First-principles data

Within optB88-vdW//rev-vdW-DF2, the reaction MoH2Cp2* → MoH2(Cp)* + (Cp)* on Mo(110) precovered with 4.6 NH per nm² (1.75 nm² cell) (remark: the same calculation in rev-vdW-DF2 missed its lab check on clean surfaces' barriers; the clean surface was searched harder than the layer; the clean surface's value is doubtful) is found to have an ETS(covered) − ETS(clean), both relative to the gas phase of 0.68 eV.